First-principles data

MnRhIr2 (I4/mmm) by r²SCAN → sizes of spin moments (with spin-orbit coupling, Mn) 3.57 μB
orthorhombic AlMg6Y (Amm2, no. 38) by r²SCAN → mean Bader basin volume (Y) 21.5 Å³, mean Bader basin volume (Mg) 16.0 Å³, mean Bader basin volume (Al) 50.3 Å³
tetragonal In4BiTe3 (I4/mmm, no. 139) by r²SCAN+rVV10 → nearest neighbours (In–Te) 3.09 Å, nearest neighbours (Bi–In) 3.10 Å
tetragonal Zn6TaZr (P4/mmm, no. 123) by r²SCAN → shear modulus 63.1 GPa, Young's modulus 162 GPa, Poisson ratio 0.28, density 8.89 g/cm³, hydrostatic bulk modulus 124 GPa, universal anisotropy index 0.84